Within r2SCAN+rVV10 with PBEsol's Born charges and ε∞, the perovskite compound CaZrO₃ ((111)-oriented film under 0% biaxial strain, space group P21/c, pseudocubic axes with a ≤ b ≤ c, single domain, 0 K, constant strain) (remark: not checked against measurements) is found to have a smallest principal value of the zero-frequency dielectric tensor of 30.7, an intermediate principal value of the static permittivity tensor of 32.6 and a largest eigenvalue of the static dielectric tensor of 53.4. the gas-phase reaction WOF4(PMe3) → WOF4 + PMe3 was studied in a collision-limit estimate on CCSD(T)//PBE0-D3(BJ) (remark: not checked against measurements), where its log10(k∞,max/s⁻¹) at 200 °C equals 6.8, its log10(k∞,max/s⁻¹) at 300 °C equals 8.7 and its log10(k∞,max/s⁻¹) at 400 °C equals 10.0. Within PBEsol (partly with r2SCAN force constants) + T-matrix and Boltzmann transport, a vacancy on C's site in 4H-SiC (P63mc) (4H polytype, hexagonal (h) C site, charge +2, no free-carrier scattering, 1e20 defects/cm³, averaged over directions) (remark: the same calculation in r2SCAN missed its lab check on dopants that give free carriers; the defect's scattering is probably a little low; from a small supercell, whose images affect the defect strongly; a lower structure may have been missed; this charge state may not be the stable one) is found to have a phonon heat conductivity at a temperature of 200 K of 281 W/mK, a phonon heat conductivity at a temperature of 400 K of 125 W/mK and a phonon heat conductivity at a temperature of 600 K of 86.0 W/mK. Within HSE06 on r2SCAN geometries, an O atom (bonded to 4 In; 2.90 Å from the defect) at interstitial H (charge -1; as H on metal; nearest metals In at 1.9 Å, In at 1.9 Å, In at 2.8 Å, Zn at 3.0 Å and Zn at 3.2 Å) in amorphous In-Ga-Zn-O (In:Ga:Zn = 5:1:6) (remark: such values missed their lab check; a learned potential made the glass; usually not the lowest form at this charge) is found to have a nuclear quadrupole coupling constant C_Q of ¹⁷O of 2.65 MHz. Within scalar-relativistic MP2, a single gas-phase pair of neutral Ba atoms (spin-polarized (unrestricted), lowest state found) (remark: unlike r2SCAN's) is found to have a twice the total spin projection (2S_z) at 0.9 Å of 0.00, a twice the total spin projection (2S_z) at 1 Å of 0.00, a twice the total spin projection (2S_z) at 1.3 Å of 2, a twice the total spin projection (2S_z) at 1.5 Å of 2 and a twice the total spin projection (2S_z) at 1.6 Å of 2. Within transition-state theory on HSE06-D3(BJ)//r2SCAN+rVV10, the reaction C2H5O* + H2 → C2H6O + H* at a full inhibitor layer of iodoethane (bound by EtI + H* → C2H5* + HI; 4.5 per nm²) on amorphous Al2O3 with 7.2 OH per nm² (1.11 nm² cell, gas at 10 Pa) (remark: r2SCAN+rVV10 missed its lab check on layers' densities and losses; a lower path may exist; one patch of a glass that a learned potential made; the slab has a lower form) is found to have an Ea(from adsorbed state, 250 °C) in the Arrhenius rate law of 1.65 eV, a log10 of the first-order rate constant for reaction of the adsorbed species, in s⁻¹, at 250 °C of -5.9, a base-10 logarithm of the reverse rate coefficient in s⁻¹ at 250 °C of 12.5 and a log10 of the reactive uptake coefficient at 250 °C of -18.7. Within r2SCAN-D4//ωB97X-D3(BJ), the gas-phase DEA reaction AlOCl + e⁻ → AlO + Cl⁻ (remark: not checked against measurements) is found to have an Eth (thermochemical, 0 K) of 0.76 eV. Nb substituting for W in an isolated 2H-WS₂ monolayer biaxially stretched by 2% was studied in r2SCAN+rVV10 (remark: a lower bound, as the guest's own compounds aren't counted; not checked against measurements), where its formation energy at q = 0 under tungsten-rich conditions with body-centered cubic niobium as the Nb source equals -0.99 eV and its formation energy at q = 0 under sulfur-rich conditions with body-centered cubic niobium as the Nb source equals -3.50 eV. Within PW6B95-D3(BJ)//ωB97X-D3(BJ), the gas-phase ligand exchange RhCl(CO)2 + SiH(CH3)3 → RhH(CO)2 + SiCl(CH3)3 (remark: not checked against measurements) is found to have a singlet TS enthalpy at 298 K with respect to the isolated reactants (step 2 of 2) of -52.9 kJ mol⁻¹. the W/N/W sandwich with bcc (110) leads and an N coverage of 7 atoms/nm² (bottom-to-top order, close-packed directions parallel) was studied in PBEsol+SOC + Landauer transport (remark: the same calculation in r2SCAN missed its lab check on sharp joins of pure metals; an idealized interface), where its RA equals 1.27 fΩ m², its R̄ equals 48.6 % and its Landauer conductance per unit area equals 0.3839 ×10¹⁵ S/m². the transition state of the gas-phase ligand exchange Ru(C2H5)Cp(CO)2 + SiH2Cl2 → RuCpCl(CO)2 + SiH2ClCH2CH3 (on the S = 0 spin surface) was studied in ωB97X-D3(BJ), where its abs(ν_imag) equals 111 cm-1 and its Hirshfeld charge of the first reactant fragment equals 0.50 e. Within ωB97M-V/SMD//B3LYP-D4, the third transition state in the aqueous cleavage of the Si-N bond of Si(NH2)3-NHSiH3 (a cluster model of silicon nitride) by water (helped by acetic acid) (3 further explicit waters, etchant at 1 mol/L, associative path; at this point: H transfer) is found to have a bond order (Wiberg) of the Si–N linkage to the departing fragment of 0.60, an IAO net charge q(Si) of the central atom of 1.72 e and an intrinsic atomic orbital (IAO) charge of the departing nitrogen of -1.10 e. The reaction Hf(NEtMe)4 → C12H31HfN4* + H* (by C-H scission; Hf(NEtMe)4 = tetrakis(ethylmethylamido)hafnium) on bare Cu(111) (1.48 nm² cell, gas at 10 Pa) was studied in transition-state theory on optB88-vdW//r2SCAN+rVV10 (remark: r2SCAN+rVV10 missed its lab check on sticking probabilities; with estimated vibrations), where its Ea(from adsorbed state, 250 °C) in the Arrhenius rate law equals 0.47 eV, its log10 of the first-order rate constant for reaction of the adsorbed species, in s⁻¹, at 250 °C equals 9.1, its base-10 logarithm of the reverse rate coefficient in s⁻¹ at 250 °C equals 10.1 and its log10 of the reactive uptake coefficient at 250 °C equals 0.0. Within RPBE//r2SCAN+rVV10, the etch step *Ti + *OH + HCl(g) → *Ti-Cl + H2O(g) (HCl turning OH into H2O, with its Cl going to Ti; once the site has reacted with 1 HCl) on bare TiO₂-terminated tetragonal SrTiO₃(001) (1.21 nm² supercell) (remark: not checked against measurements; a barrierless path may exist; the barrier may be largely the molecule's release from another site) is found to have an energy barrier from the adsorbed state of 0.34 eV, an ETS − E_separated reactants of 0.03 eV and a reverse barrier from the adsorbed products of 0.45 eV. V_O near an interface of Hf₀.₅Zr₀.₅O₂/SiO₂/Si(001) (1.7 Å into the amorphous SiO2 from interface 3, the second interface of SiO2 with Hf0.5Zr0.5O2, at a site bonded to 2 Si) was studied in DFT-HSE06 (remark: one site in one model; a metastable level; not converged with the cell's size; this method missed its lab check), where its +2/+1 trap level above the silicon valence band edge equals 1.03 eV, its (+2/+1) charge transition level below the CBM of Si equals 0.09 eV, its (+2/+1) charge transition level above the a-Hf₀.₅Zr₀.₅O₂ VBM equals 4.32 eV, its trap level (+2/+1) below EC of a-Hf₀.₅Zr₀.₅O₂ equals 0.99 eV, its (+2/+1) charge transition level above the a-SiO₂ VBM equals 4.87 eV and its trap level (+2/+1) below EC of a-SiO₂ equals 2.60 eV. Within r2SCAN with a full core hole, an O atom (neighbours Ga at 1.90 Å (which has 5 O), In at 2.09 Å (6 O), In at 2.10 Å (5 O); 2.55 Å from the defect) at an O vacancy (charge +2; the missing O was bonded to 2 In and 1 Zn; nearest metals Zn at 2.1 Å, In at 2.2 Å, In at 2.4 Å, Ga at 3.1 Å and Ga at 3.4 Å) in InGaZnO₄ (amorphous) (1 eV smearing, energy calibration from the experimental ZnO peak position) (remark: such values missed their lab check; a learned potential made the glass) is found to have an O K-edge absorption onset at a cross section of 0.25 Mb of 531.54 eV, an O K-edge XAS centroid (528–548 eV) of 538.25 eV, an energy of the 1st of 2 peaks in the oxygen K-edge X-ray absorption spectrum of 532.8 eV and an O K-edge absorption peak energy (2nd of 2 peaks) of 537.2 eV.